Simulation summary

## F on O's site in amorphous In-Ga-Zn oxide (In:Ga:Zn = 1:3:2), charge -1, as a fluoride ion, with two electrons trapped near it, with F bonded to Ga at 1.83 Å, Zn at 2.09 Å
DFT-r2SCAN results
remark: a learned potential made the glass
highest harmonic wavenumber of the defect's atoms, with the host held: 502 cm-1
Bader charge of that F: -0.79 e

## amorphous In-Zn mixed oxide with a molar In-to-Zn ratio of 1:2, Zn atom (neighbours O at 1.96, 2.00, 2.00 and 2.02 Å; H at 1.76 Å; nearest metal Zn at 2.88 Å; 1.76 Å from the defect) at an O vacancy holding two H (charge +1; as two H on metals; the missing O was bonded to 2 In and 2 Zn; nearest metals Zn at 1.9 Å, In at 2.1 Å, In at 2.3 Å, Zn at 3.0 Å and Zn at 3.4 Å)
DFT-r2SCAN results
remark: a learned potential made the glass; the isotropic part lacks core polarization; this form is never the stable one in HSE06
isotropic ⁶⁷Zn hyperfine coupling: -35.5 MHz
principal ⁶⁷Zn hyperfine value (smallest in size): -18.4 MHz
principal ⁶⁷Zn hyperfine value (middle in size): -38.1 MHz
principal ⁶⁷Zn hyperfine value (largest in size): -50.0 MHz